Computed values

[DFT (PBEsol)] Ti-substituted Hf0.5Zr0.5O2 with the tetragonal P42/nmc structure and an Ti cation fraction of 9.38%, stress-free, one quasi-random Zr15Hf14Ti3O64 cell (remark: the same calculation in r2SCAN+rVV10 missed its lab check; the tetragonal cell is distorted, and is tetragonal only on average): mean static relative permittivity at constant strain = 36.3, lowest principal clamped static permittivity ε^S = 19.7, intermediate principal static κ at fixed strain = 36.1, largest principal static ε_r at constant strain = 53.0
[DFT-LDA] tetragonal (P42/nmc) phase of ZrO2 doped with Ba on 3.12% of cation sites, with 1.56% of the O sites vacant for charge compensation, clamped to the polar phase's (111) plane at -2% biaxial strain, in its own lowest orientation, one quasi-random Zr31BaO63 cell (remark: the same calculation in r2SCAN+rVV10 missed its lab check): mean static relative permittivity at constant strain = 39.7, static relative permittivity perpendicular to the film plane, strain held fixed, 4-fold axis inclined about 55° to the normal = 45.1, lowest principal clamped static permittivity ε^S = 23.1, intermediate principal static κ at fixed strain = 38.3, largest principal static ε_r at constant strain = 57.6
[hybrid DFT (HSE06)] polar orthorhombic (Pca21) Hf0.5Zr0.5O2 with Sc on 6.25% of the cation sites and F on 3.12% of the anion sites, stress-free, one quasi-random Hf15Zr15Sc2O62F2 cell: mean static relative permittivity at constant strain = 22.1, static dielectric tensor component ε_11 at fixed strain, with 1 along the long axis a = 19.3, ε_22^S (static) = 23.4, static k value along the polar c axis at fixed strain = 23.5
[r²SCAN+rVV10] P21/c ZrO2 with 6.25% of the cations replaced by In, charge-balanced by O vacancies at 1.56% site concentration, clamped to the polar phase's (111) plane at +2% biaxial strain, in its own lowest orientation, one quasi-random Zr30In2O63 cell (remark: not checked against measurements): mean static relative permittivity at constant strain = 20.8, static κ normal to the film at fixed strain, with the long axis about 55° and the 2-fold axis about 55° off the film normal and the normal in the obtuse angle = 21.4, orientationally averaged ε_∞ = 4.98, lowest principal clamped static permittivity ε^S = 18.1, intermediate principal static κ at fixed strain = 21.7, largest principal static ε_r at constant strain = 22.8
[r²SCAN+rVV10] Hf0.5Zr0.5O2:Mg (Pca2₁, 6.25% cation-site substitution, 3.12% of O sites vacant for charge balance), (001) film at -2% biaxial strain, one quasi-random Hf15Zr15Mg2O62 cell (remark: not checked against measurements): mean static relative permittivity at constant strain = 23.3, out-of-plane static dielectric constant at fixed strain = 28.6, orientationally averaged ε_∞ = 4.77, static dielectric tensor component ε_11 at fixed strain, with 1 along the long axis a = 19.0, ε_22^S (static) = 22.3, static k value along the polar c axis at fixed strain = 28.6
[r²SCAN+rVV10] HfO2:Ce (Pca2₁, Ce on 25% of cation sites), stress-free, one quasi-random Hf24Ce8O64 cell: mean static relative permittivity at constant strain = 27.0, static dielectric tensor component ε_11 at fixed strain, with 1 along the long axis a = 22.9, ε_22^S (static) = 27.2, static k value along the polar c axis at fixed strain = 30.8
[DFT-LDA] o-Hf0.5Zr0.5O2 (Pca2₁, polar), (101) film at 0% biaxial strain, one quasi-random Hf16Zr16O64 cell (remark: not checked against measurements): mean static relative permittivity at constant strain = 22.7, out-of-plane static dielectric constant at fixed strain = 21.7, orientationally averaged ε_∞ = 5.33, static dielectric tensor component ε_11 at fixed strain, with 1 along the long axis a = 20.1, ε_22^S (static) = 25.1, static k value along the polar c axis at fixed strain = 23.0
[DFT-LDA] rutile TiO2–SiO2 with (100) superlattice ordering, 7 and 1 cation planes in turn, stress-free, space group P2/m, the ideal rutile cell's axes, single domain at 0 K and fixed strain (remark: the same calculation in r2SCAN+rVV10 missed its lab check; undoped rutile TiO2 comes out much too soft): average total (electronic + ionic) dielectric constant = 111, out-of-plane static dielectric constant = 68.6, static k-value in the a direction = 68.7, static relative permittivity along the b axis = 79.2, total (ionic + electronic) dielectric constant in the c direction = 186